Computed values

According to Boltzmann equation in PET-MAD, on a structure that the potential relaxed and DFT didn't, CuFr₃Si₄ in Pmmn, orthorhombic (temperature: 300) has a relative weight of the Wigner coherence term in κ_lat at room temperature (BTE with an ML interatomic potential) of 13 %, a four-phonon scattering fraction for heat-carrying phonons at room temperature (BTE, MLIP) of 10 % and a mean free path above which phonons carry half of the heat at room temperature (Boltzmann transport, machine-learned potential) of 5.1 nm.
According to Boltzmann equation in PET-MAD, on a structure that the potential relaxed and DFT didn't, Rb2Al2B2O7 in P321 (temperature: 300) has a relative weight of the Wigner coherence term in κ_lat at room temperature (BTE with an ML interatomic potential) of 55 %, a four-phonon scattering fraction for heat-carrying phonons at room temperature (BTE, MLIP) of 20 % and a mean free path above which phonons carry half of the heat at room temperature (Boltzmann transport, machine-learned potential) of 1.4 nm.
At the Boltzmann equation in PET-MAD, on a structure that the potential relaxed and DFT didn't level, Ba2CaLaSb3 in P213 (temperature: 300) shows a relative weight of the Wigner coherence term in κ_lat at room temperature (BTE with an ML interatomic potential) of 34 %, a four-phonon scattering fraction for heat-carrying phonons at room temperature (BTE, MLIP) of 13 %, a mean free path above which phonons carry half of the heat at room temperature (Boltzmann transport, machine-learned potential) of 4.4 nm, an a-axis lattice thermal conductivity at room temperature (BTE, machine-learned potential) of 0.57 W m-1 K-1, a κL along b at room temperature (BTE, MLIP) of 0.57 W m-1 K-1 and a κL along c at room temperature (MLIP-BTE) of 0.57 W m-1 K-1.
According to Boltzmann equation in PET-MAD, on a structure that the potential relaxed and DFT didn't, Sc₂YLuO₆ in Pmn2₁, orthorhombic (temperature: 300) has a relative weight of the Wigner coherence term in κ_lat at room temperature (BTE with an ML interatomic potential) of 20 %, a four-phonon scattering fraction for heat-carrying phonons at room temperature (BTE, MLIP) of 5 % and a mean free path above which phonons carry half of the heat at room temperature (Boltzmann transport, machine-learned potential) of 14.6 nm.
At the Boltzmann equation in PET-MAD, on a structure that the potential relaxed and DFT didn't level, AgLa₃SiSe₇ in P6₃, hexagonal (temperature: 300) shows a relative weight of the Wigner coherence term in κ_lat at room temperature (BTE with an ML interatomic potential) of 16 %, a four-phonon scattering fraction for heat-carrying phonons at room temperature (BTE, MLIP) of 10 % and a mean free path above which phonons carry half of the heat at room temperature (Boltzmann transport, machine-learned potential) of 17.1 nm.
At the Boltzmann equation in PET-MAD, on a structure that the potential relaxed and DFT didn't level, Li₂B₂S₅ in Cmme, orthorhombic (temperature: 300) shows a relative weight of the Wigner coherence term in κ_lat at room temperature (BTE with an ML interatomic potential) of 14 %, a four-phonon scattering fraction for heat-carrying phonons at room temperature (BTE, MLIP) of 13 % and a mean free path above which phonons carry half of the heat at room temperature (Boltzmann transport, machine-learned potential) of 8.8 nm.
According to Boltzmann equation in PET-MAD, on a structure that the potential relaxed and DFT didn't, BaI₂ in Fm3̄m, cubic (temperature: 300) has a relative weight of the Wigner coherence term in κ_lat at room temperature (BTE with an ML interatomic potential) of 11 %, a four-phonon scattering fraction for heat-carrying phonons at room temperature (BTE, MLIP) of 15 % and a mean free path above which phonons carry half of the heat at room temperature (Boltzmann transport, machine-learned potential) of 8.2 nm.
At the Boltzmann equation in PET-MAD, on a structure that the potential relaxed and DFT didn't level, HfSrAs₂ in R3̄m, rhombohedral (temperature: 300, grain: 50) shows a relative weight of the Wigner coherence term in κ_lat at room temperature (BTE with an ML interatomic potential) of 1 %, a four-phonon scattering fraction for heat-carrying phonons at room temperature (BTE, MLIP) of 7 %, a mean free path above which phonons carry half of the heat at room temperature (Boltzmann transport, machine-learned potential) of 23.3 nm, an a-axis lattice thermal conductivity at room temperature (BTE, machine-learned potential) of 5.01 W m-1 K-1, a κL along b at room temperature (BTE, MLIP) of 5.01 W m-1 K-1 and a κL along c at room temperature (MLIP-BTE) of 4.35 W m-1 K-1.
According to Boltzmann equation in PET-MAD, on a structure that the potential relaxed and DFT didn't, Rh₂S₃ in R3̄c, rhombohedral (temperature: 300) has a relative weight of the Wigner coherence term in κ_lat at room temperature (BTE with an ML interatomic potential) of 1 %, a four-phonon scattering fraction for heat-carrying phonons at room temperature (BTE, MLIP) of 3 % and a mean free path above which phonons carry half of the heat at room temperature (Boltzmann transport, machine-learned potential) of 92.9 nm.
According to Boltzmann equation in PET-MAD, on a structure that the potential relaxed and DFT didn't, cubic RuTe₂ (temperature: 300) has a relative weight of the Wigner coherence term in κ_lat at room temperature (BTE with an ML interatomic potential) of 2 %, a four-phonon scattering fraction for heat-carrying phonons at room temperature (BTE, MLIP) of 7 % and a mean free path above which phonons carry half of the heat at room temperature (Boltzmann transport, machine-learned potential) of 51.4 nm.
According to Boltzmann equation in PET-MAD, on a structure that the potential relaxed and DFT didn't, In₂Na₅K₅O₈ in Pmc2₁, orthorhombic (temperature: 300) has a relative weight of the Wigner coherence term in κ_lat at room temperature (BTE with an ML interatomic potential) of 60 %, a four-phonon scattering fraction for heat-carrying phonons at room temperature (BTE, MLIP) of 16 % and a mean free path above which phonons carry half of the heat at room temperature (Boltzmann transport, machine-learned potential) of 3.7 nm.
According to Boltzmann equation in PET-OMat, on a structure that the potential relaxed and DFT didn't, URb₄O₅ in I4, tetragonal (temperature: 300) has a relative weight of the Wigner coherence term in κ_lat at room temperature (BTE with an ML interatomic potential) of 11 %, a four-phonon scattering fraction for heat-carrying phonons at room temperature (BTE, MLIP) of 13 % and a mean free path above which phonons carry half of the heat at room temperature (Boltzmann transport, machine-learned potential) of 17.5 nm.
At the Boltzmann equation in PET-MAD, on a structure that the potential relaxed and DFT didn't level, ZnSc2S4 in Fd-3m (temperature: 300, grain: 50) shows a relative weight of the Wigner coherence term in κ_lat at room temperature (BTE with an ML interatomic potential) of 4 %, a four-phonon scattering fraction for heat-carrying phonons at room temperature (BTE, MLIP) of 6 %, a mean free path above which phonons carry half of the heat at room temperature (Boltzmann transport, machine-learned potential) of 105.1 nm and a mean LTC in 50 nm grains at room temperature from Boltzmann transport calculations using a machine-learned force field of 3.71 W m-1 K-1.
According to Boltzmann equation in PET-MAD, on a structure that the potential relaxed and DFT didn't, TaGaBa₂O₆ in Fm3̄m, cubic (temperature: 300) has a relative weight of the Wigner coherence term in κ_lat at room temperature (BTE with an ML interatomic potential) of 4 %, a four-phonon scattering fraction for heat-carrying phonons at room temperature (BTE, MLIP) of 5 %, a mean free path above which phonons carry half of the heat at room temperature (Boltzmann transport, machine-learned potential) of 30.7 nm, an a-axis lattice thermal conductivity at room temperature (BTE, machine-learned potential) of 9.61 W m-1 K-1, a κL along b at room temperature (BTE, MLIP) of 9.61 W m-1 K-1 and a κL along c at room temperature (MLIP-BTE) of 9.61 W m-1 K-1.
At the Boltzmann equation in PET-MAD, on a structure that the potential relaxed and DFT didn't level, Be₂CaAs₂ in P3̄m1, trigonal (temperature: 300, grain: 50) shows a relative weight of the Wigner coherence term in κ_lat at room temperature (BTE with an ML interatomic potential) of 1 %, a four-phonon scattering fraction for heat-carrying phonons at room temperature (BTE, MLIP) of 15 %, a mean free path above which phonons carry half of the heat at room temperature (Boltzmann transport, machine-learned potential) of 46.6 nm and a mean LTC in 50 nm grains at room temperature from Boltzmann transport calculations using a machine-learned force field of 11.58 W m-1 K-1.
According to Boltzmann equation in PET-MAD, on a structure that the potential relaxed and DFT didn't, rock-salt YN in Fm-3m (temperature: 300) has a relative weight of the Wigner coherence term in κ_lat at room temperature (BTE with an ML interatomic potential) of 1 %, a four-phonon scattering fraction for heat-carrying phonons at room temperature (BTE, MLIP) of 8 % and a mean free path above which phonons carry half of the heat at room temperature (Boltzmann transport, machine-learned potential) of 35.7 nm.
According to Boltzmann equation in PET-MAD, on a structure that the potential relaxed and DFT didn't, PtBaCl₆ in R3̄, rhombohedral (temperature: 300) has a relative weight of the Wigner coherence term in κ_lat at room temperature (BTE with an ML interatomic potential) of 13 %, a four-phonon scattering fraction for heat-carrying phonons at room temperature (BTE, MLIP) of 16 % and a mean free path above which phonons carry half of the heat at room temperature (Boltzmann transport, machine-learned potential) of 8.9 nm.
According to Boltzmann equation in PET-MAD, on a structure that the potential relaxed and DFT didn't, AuAgNa₂O₂ in Fmmm, orthorhombic (temperature: 300) has a relative weight of the Wigner coherence term in κ_lat at room temperature (BTE with an ML interatomic potential) of 4 %, a four-phonon scattering fraction for heat-carrying phonons at room temperature (BTE, MLIP) of 12 % and a mean free path above which phonons carry half of the heat at room temperature (Boltzmann transport, machine-learned potential) of 29.3 nm.
According to Boltzmann equation in PET-MAD, on a structure that the potential relaxed and DFT didn't, K₂Sb in R3̄m, rhombohedral (temperature: 300) has a relative weight of the Wigner coherence term in κ_lat at room temperature (BTE with an ML interatomic potential) of 19 %, a four-phonon scattering fraction for heat-carrying phonons at room temperature (BTE, MLIP) of 18 % and a mean free path above which phonons carry half of the heat at room temperature (Boltzmann transport, machine-learned potential) of 6.0 nm.
According to Boltzmann equation in PET-MAD, on a structure that the potential relaxed and DFT didn't, ThOS in P4/nmm, tetragonal (temperature: 300) has a relative weight of the Wigner coherence term in κ_lat at room temperature (BTE with an ML interatomic potential) of 1 %, a four-phonon scattering fraction for heat-carrying phonons at room temperature (BTE, MLIP) of 3 % and a mean free path above which phonons carry half of the heat at room temperature (Boltzmann transport, machine-learned potential) of 25.2 nm.
According to Boltzmann equation in PET-MAD, on a structure that the potential relaxed and DFT didn't, RhZnGa in Fdd2 (temperature: 300) has a relative weight of the Wigner coherence term in κ_lat at room temperature (BTE with an ML interatomic potential) of 7 %, a four-phonon scattering fraction for heat-carrying phonons at room temperature (BTE, MLIP) of 8 % and a mean free path above which phonons carry half of the heat at room temperature (Boltzmann transport, machine-learned potential) of 8.9 nm.
At the Boltzmann equation in PET-MAD, on a structure that the potential relaxed and DFT didn't level, Bi₂InK₂ in Pnma, orthorhombic (temperature: 300) shows a relative weight of the Wigner coherence term in κ_lat at room temperature (BTE with an ML interatomic potential) of 25 %, a four-phonon scattering fraction for heat-carrying phonons at room temperature (BTE, MLIP) of 9 %, a mean free path above which phonons carry half of the heat at room temperature (Boltzmann transport, machine-learned potential) of 14.7 nm, an a-axis lattice thermal conductivity at room temperature (BTE, machine-learned potential) of 0.26 W m-1 K-1, a κL along b at room temperature (BTE, MLIP) of 0.29 W m-1 K-1 and a κL along c at room temperature (MLIP-BTE) of 0.22 W m-1 K-1.
According to Boltzmann equation in PET-MAD, on a structure that the potential relaxed and DFT didn't, LaAsO₄ in P2₁/c, monoclinic (temperature: 300) has a relative weight of the Wigner coherence term in κ_lat at room temperature (BTE with an ML interatomic potential) of 16 %, a four-phonon scattering fraction for heat-carrying phonons at room temperature (BTE, MLIP) of 9 % and a mean free path above which phonons carry half of the heat at room temperature (Boltzmann transport, machine-learned potential) of 11.3 nm.
At the Boltzmann equation in PET-MAD, on a structure that the potential relaxed and DFT didn't level, NiNa₂O₃ in C2/m, monoclinic (temperature: 300) shows a relative weight of the Wigner coherence term in κ_lat at room temperature (BTE with an ML interatomic potential) of 5 %, a four-phonon scattering fraction for heat-carrying phonons at room temperature (BTE, MLIP) of 17 % and a mean free path above which phonons carry half of the heat at room temperature (Boltzmann transport, machine-learned potential) of 20.5 nm.